Crystal & Case & Theory & Remark & Result \\
\hline
reaction SiCl* → Cl* + Si* on Ni-terminated δ-Ni2Si(100) (axes b < a < c) precovered with 15.3 Si per nm² & 1.05 nm² cell & harmonic transition-state theory on RPBE//rev-vdW-DF2 & the surface itself rearranges; the barrier may be too high, as the path starts above the reactants' lowest state & log10(k$_f$/s⁻¹) at 200 °C 3.4; log10(k$_f$/s⁻¹) at 300 °C 5.1; log10(k$_f$/s⁻¹) at 400 °C 6.3 \\
the reaction N2H4* + Br* → NH2NH* + HBr* on Mo/N-terminated β-Mo2N(001) & - & harmonic transition-state theory on r2SCAN+rVV10//rev-vdW-DF2 & the same calculation in rev-vdW-DF2 missed its lab check on barriers; a lower minimum lies just before the saddle; no saddle, and the path may rise further & log10 k$_{fwd}$ (s⁻¹ per site, unit coverages) at 200 °C -4.7; log10 k$_{fwd}$ (s⁻¹ per site, unit coverages) at 300 °C -1.5; log10 k$_{fwd}$ (s⁻¹ per site, unit coverages) at 400 °C 0.9 \\
Ni(CH$_2$CHCH$_2$)* → Ni* + CH$_2$CHCH$_2$* on the Ni(111) surface & - & harmonic transition-state theory on r2SCAN+rVV10//rev-vdW-DF2 & the same calculation in rev-vdW-DF2 missed its lab check on barriers & log10(k$_f$/s⁻¹) at 200 °C 8.9; log10(k$_f$/s⁻¹) at 300 °C 9.4; log10(k$_f$/s⁻¹) at 400 °C 9.7; log10 of the backward rate constant in site⁻¹ s⁻¹ at 300 °C and unit coverages 9.2 \\
decomposition of adsorbed Ir(CH$_2$CHCH$_2$)(CO)$_3$ to adsorbed Ir(CH$_2$CHCH$_2$)(CO)$_2$ and CO over the iridium (211) surface with 7.7 preadsorbed CO per square nanometer & 1.82 nm² cell & harmonic transition-state theory on rev-vdW-DF2 & this method missed its lab check on clean surfaces' barriers; an adsorbed state may be short-lived; it may split as it lands; may be too fast, as any rise to the separated fragments isn't counted & log10(k$_f$/s⁻¹) at 200 °C 12.1; log10(k$_f$/s⁻¹) at 300 °C 12.2; log10(k$_f$/s⁻¹) at 400 °C 12.3 \\